DFT results

PW91 run on CoGa3 in P4_2/mnm, -1% uniaxial deformation along [100] finished: computed band gap = 0.00 eV [experimental value: unstrained CoGa3 (tetragonal, P42/mnm): band gap 0 eV (a metal, no gap)]
PBEsol run on Cd3Al in P4/mmm finished: computed band gap = 0.00 eV